## reaction RhF5* → RhF4* + F* on Si-terminated MnP-type RhSi(011) (axes b < a < c) precovered with 7.6 F per nm², surface cell area 1.58 nm²
rev-vdW-DF2 results
remark: the surface itself rearranges; the layer rearranges into a higher form than its reference, and a lower one may exist; the search may have missed a lower arrangement of the layer
Rh-F bond length in the transition state (breaking bond): 2.57 Å
modulus of the imaginary harmonic frequency of the transition structure on a rigid slab: 116 cm-1
q_Bader(ads) at the TS: -1.97 e
ΔZPE‡ (forward): -0.02 eV